DFT results

| compound | system | theory | intrinsic atomic orbital charge on Cu [e] | mean intrinsic atomic orbital charge per CN ligand [e] | intrinsic atomic orbital charge on the water ligand [e] | intrinsic atomic orbital charge on the most positive H [e] |
|---|---|---|---|---|---|---|
| aqueous [Cu(CN)2(H2O)]⁻ ion | T-shaped, singlet, ligand bound by 2 C; ligand, in any protonation state: cyanide | ωB97M-V/SMD//B3LYP-D4 with no outer waters | 0.60 | -0.81 | 0.03 | 0.419 |